formula; system; functional; remark; E_seg, energy with the dopants at the segregated site minus that with them at the film center [eV per Sc]
Pca2_1 Hf0.5Zr0.5O2 (001) slab in vacuum (6 cation layers); polar c axis, alternate Hf and Zr layers, 1 × 2 in-plane cell, OH⁻/H⁺ passivation (2 of each, OH⁻ on the positive face, H⁺ on the negative face), 2 Sc-for-Hf substitution and 1 O vacancy per 53 Å² cell, dopants in the outermost cation plane at the negative face; r2SCAN on r2SCAN+rVV10 geometries; "the same calculation in r2SCAN+rVV10 missed its lab check; includes a rearrangement of a face with the dopants in the middle"; -0.377